First-principles data

In2HgS2 [P-3m1, no. 164] / r2SCAN+rVV10 / density ρ: 5.95 g cm⁻³ / energy above the convex hull of competing phases: 48 meV per atom
ZnTe [P6422] / r2SCAN+rVV10 / computed Kane energy parameter of the lowest vertical band-to-band transition: 4.51 eV / computed absorption onset relative to the band gap: 0.41 eV
Rh2Y3B14 [P2/m, no. 10] / PBEsol, at 300 K with vibrations / V(300 K) from PBEsol including phonons: 10.01 A^3/atom
La3Ir2C2Sb [Pmmm] / r2SCAN+rVV10, from the Fermi surface / ⟨ħω_p⟩: 4.82 eV
half-Heusler MgPdSb [F-43m] / r2SCAN with spin-orbit coupling / average band spin splitting at the Fermi energy calculated with r2SCAN: 34 meV
MoRbO3F [P1, no. 1] / hybrid DFT (HSE06) / computed bandgap: 3.47 eV
SbBr3 [P31c, no. 159] / r2SCAN+D3 / CBM effective mass: 0.97 m₀
PbScCs [P4/nmm, no. 129], temperature: 300, carriers: electrons, doping: 19 / derived from HSE06 and from r2SCAN's bands with HSE06's correction to the gap (with spin-orbit coupling) / bandgap calculated with spin–orbit coupling (SOC): 1.01 eV
hexagonal Ge2Sb2TeSe4 [P-3m1, no. 164] / r2SCAN+D4 / formation enthalpy: -0.18 eV per atom
BiBeH2BO5 [P1, no. 1] / DFT (r2SCAN) / density ρ: 5.45 g cm⁻³ / energy above the convex hull of competing phases: 44 meV per atom / cohesive energy: 4.98 eV per atom
Cs3SbBr6 [Fm-3m] / DFT (PBE) / average volume per atom: 48.4 A^3/atom
Hf6Zr2N [P-3m1] / PBEsol, Reuss's bound at 300 K / PBEsol Reuss bulk modulus KR at 300 K: 120 GPa
Tb2CaS4 [I-42d, no. 122], NSP calculation / DFT (r2SCAN) / average volume per atom: 21.1 A^3/atom
Zn4SbTe2Br [I-4, no. 82] / r2SCAN+rVV10 / formation enthalpy: -0.42 eV per atom
Ti2Zr [P6/mmm, no. 191] / DFT (PBEsol) / magnetization M: 0.00 μB per atom
Zr2Sr3O7 [Cmc21, no. 36] / hybrid DFT (HSE06) / computed bandgap: 5.37 eV
Ba2Ge [I4/mcm] / DFT (r2SCAN) / formation enthalpy: -0.45 eV per atom
KLuZnPo3 [Cmcm] / r2SCAN+rVV10 / formation enthalpy: -0.96 eV per atom
Ba3NTe [P63/mmc, no. 194] / DFT (PBE) / formation enthalpy: -0.91 eV per atom
CrTh2TiN6 [R3] / DFT (r2SCAN) / density ρ: 8.95 g cm⁻³ / energy above the convex hull of competing phases: 142 meV per atom / cohesive energy: 6.23 eV per atom
BC2N [Pmm2, no. 25] / hybrid DFT (HSE06) / computed bandgap: 2.77 eV; vs measured: BC2N (phase not stated): band gap 2.1 eV (indirect, high-resolution EELS)
LaIrIn5 [P4/mmm] / phonons alone in PBEsol, at 300 K / electron mean free path at 300 K: 12.9 nm
Nb2SrBaO6 [P4/mmm, no. 123] / DFT (r2SCAN) / spectral width of the transparent region above the lowest plasmon frequency: 0.53 eV / L* colour parameter: 60 / a* value: 58 / CIE 1976 colour parameter b*: 57 / minimum plasma energy over polarizations: 4.65 eV / plasmonic quality factor −ε1/ε2 at 633 nm: 4.41
DyCaS2 [Fd-3m, no. 227] / DFT (r2SCAN) / incompressibility: 81 GPa